PET-OMat-S (machine-learned potential) gives Pb3F5I (Cmc21) a volume of 21.5 Å³/atom.

PET-OMat-S (machine-learned potential) predicts that hcp Cd (at a pressure of 4 GPa) has a lowest optical phonon at the zone centre (negative if imaginary) of 67.17 cm⁻¹.